formula	symmetry	system	theory	Mn Bader charge [e]	magnetic moment on the Mn atom [Bohr magnetons]	trace of the relaxation volume tensor [Å^3]	minimum Mn-N distance [angstrom]
trigonal divanadium nitride	P-31m, #162	manganese substituting for vanadium	r2SCAN meta-GGA	0.52	2.86	0.4	1.96